Calculated properties

- Ba₄GeTeIBr (Imma, orthorhombic), Imma ordered phase, 50% dissimilar pairs: DFT-HSE06 formation enthalpy -1.6 eV per atom